| Compound | Functional | Remark | Bond dissociation energy at 0 K [eV] |
|---|---|---|---|
| the gas-phase dissociation IrFCl2 → IrCl2 + F | B2GP-PLYP-D3(BJ)//ωB97X-D3(BJ) | not checked against measurements | 3.18 |